Computed values

Calculations on rhombohedral ordered Hg0.4Zn0.6S0.4Te0.6 [R3m] (-0.5% biaxial strain in the (10-10) plane) with r2SCAN yield an a-axis length of 4.271 Å, a c-axis lattice parameter of 52.09 Å, a mass per unit volume of 6.355 g/cm³, an average nearest-neighbor distance ⟨dNN⟩ of 2.500 Å, a minimum first-shell coordination distance d_min of Te of 2.621 Å and a maximum distance from Te to its first-shell neighbors of 2.800 Å.
Calculations on tetragonal TiSiC2 [P-4m2] (at 5 GPa) with PBEsol yield a lowest zone-center optical phonon frequency (negative if imaginary) of 252.5 cm^-1, an average κL at 300 K of 76.53 W/m·K, a lattice thermal conductivity κ⊥ (normal to c) at 300 K of 93.65 W/m·K and a mean κ_lat of the monoisotopic crystal at T = 300 K of 82.32 W/m·K.
Calculations on orthorhombic Co5Ti [Amm2] with PBEsol yield an electronic density of states near the Fermi level (within about 0.4 eV) of 1.226 states/eV per atom, a spin polarization near the Fermi level of -30.68 %, a largest normal-mode wavenumber at the simulation cell's Brillouin-zone center of 301.6 cm^-1 and a largest on-site spin moment of 1.240 Bohr magnetons.
Calculations on cubic InB3N4 [P-43m] with PBEsol yield a Poisson's ratio (Voigt–Reuss–Hill average) of 0.271, a theoretical Vickers hardness (Hv, empirical model) of 22.70 GPa, a longitudinal wave velocity of the polycrystalline aggregate of 9.498 km/s, a polycrystalline transverse sound velocity of 5.327 km/s and a θD from elastic constants of 883.8 K.
Calculations on orthorhombic K2AuBi [Cmcm] with PET-OMAD-S (machine-learned potential) yield an average volume per atom of 34 Å³ per atom.
Calculations on HfAuLi2 [F-43m] with RPA@r2SCAN yield a ΔHf of -0.1 eV atom⁻¹.
With r2SCAN+D3(BJ), we obtain for γ-GaSe [R3m] (+1% uniaxial strain along [1-100]) a lowest zone-center optical phonon frequency (negative if imaginary) of 59.19 cm^-1.
Calculations on hexagonal BaSi2 (barium disilicide) [P6/mmm] (-2% biaxial strain in the (11-20) plane) with MS-B86bl yield an electronic density of states near the Fermi level (within about 0.2 eV) of 0.543 states/eV per atom, a Fermi-surface average of vF of 5.753 10⁵ m/s, a strain-induced change in total energy of 5.705 meV/atom and a ⟨σ∥⟩ (tension positive) of -2.085 GPa.
With HSEsol, we obtain for monoclinic MoTeS4 [P2/m] a largest on-site spin moment of 1.855 Bohr magnetons.
Calculations on trigonal Mg3Zn3Se5Te [P3m1] with HSE06 yield a calculated Eg of 1.7 eV.
Calculations on monoclinic Zr2CoNi [P2_1/m] (+1% biaxial strain in the (001) plane) with LDA yield an average volume per atom of 15 Å³ per atom.
Calculations on NiPdAgIn [Pmmm] with WC yield an electronic density of states near the Fermi level (within about 0.2 eV) of 0.271 states/eV per atom.
With PBEsol, we obtain for IrRh2Zn [Cmmm] a lowest zone-center optical phonon frequency (negative if imaginary) of 75.35 cm^-1.
With r2SCAN, we obtain for Mg2SeTe [I-42d] (+1.5% biaxial strain in the (100) plane) an average volume per atom of 30 Å³ per atom.
With r2SCAN, we obtain for monoclinic ordered Sc0.25In0.25Al0.5N [P2/m] (at 4 GPa) (remark: without LO-TO splitting) a highest Γ-point phonon frequency of 695 cm^-1.
Calculations on KRbAuBr3Cl [Pm] with r2SCAN+rVV10 yield an average volume per atom of 33 Å³ per atom.
With PBEsol, we obtain for tetragonal Mo2RuRh3Si2 [I4mm] (-0.8% uniaxial strain along [110]) an average volume per atom of 13 Å³ per atom.
With r2SCAN, we obtain for rhombohedral Mn3Mg2STe4 [R3m] (remark: not the ground state) a hole effective mass mh* harmonically averaged over directions of 0.365 mₑ and a largest on-site spin moment of 4.599 Bohr magnetons.
With B3PW91, we obtain for trigonal BaVAsO6 [P312] a calculated Eg of 3.2 eV.
Calculations on cubic Sc4CuAg3 [Im-3m] with PBEsol yield a ΔHf of -0.3 eV atom⁻¹.
Calculations on triclinic Ti4Ta4CrMo [P-1] (-1.2% biaxial strain in the (001) plane) with HSE06 yield an average volume per atom of 16 Å³ per atom.
With r2SCAN, we obtain for KB3S5 [P1] (+1.2% uniaxial strain along [010]) a lowest zone-center optical phonon frequency (negative if imaginary) of 70.45 cm^-1.
Calculations on tetragonal BeLiVO4 [I-4] with LDA yield an average volume per atom of 11 Å³ per atom.
Calculations on tetragonal ordered Mg0.5Cd0.5Te [I-42d] with PET-OMAD-S (machine-learned potential) yield an average volume per atom of 34 Å³ per atom.